DFT results

An F atom (in a molecule with no bond to the surface; bonded to I; F-I 1.83 Å) of intact adsorbed IF5 on (101) surface of α-cristobalite SiO₂ with a single-silanol density of 4.9 nm⁻² (areal coverage of 0.61 per square nanometer) was studied in HSE06 ΔSCF on r2SCAN+rVV10 geometries (remark: its lab check passed, but had no case like this; less sure, as electrons probably drifted into a level that the hole pulls down), where its F 1s BE (vs. E_vac of the adsorbate-free surface, one-point calibration to experiment) equals 692.75 eV.
Within r2SCAN on HSE06 geometries, Sc on Hf's site next to Si on Hf's site in monoclinic HfO2 (space group P21/c) (charge 0, spin 1/2, about C1 symmetry, nucleus: O with 1 O at 2.10 Å and 3 Hf at 2.10 to 2.16 Å, 2.1 Å from the atom with the most spin) (remark: a lower, rearranged state exists) is found to have a ¹⁷O nuclear quadrupole coupling e²Qq/h of -5.78 MHz and a site spin magnetisation (Voronoi-cell integration) of 0.445 electrons.